formula  space group  theory  remark  CBM effective mass [m₀]
FrCsAgScCl6  F-43m  DFT (r2SCAN)  doubtful  6.25
K2ThSnS4  P2/m  HISS+SOC  -  0.74
MgZn3Se3Te  Pmm2  HISS  -  0.16
LiCd2GaO4  I-42m  DFT (PBEsol)  -  0.21
BaCaLaNbO6  Cm  r2SCAN+D3(BJ)-ATM  doubtful  1.85
K3MgZnBiO6  C2  DFT (PBEsol)  -  0.42
YInSe2  R-3m  DFT (LDA)  -  0.59
Ga2Al4P3As3  P3m1  r2SCAN+D4  -  0.30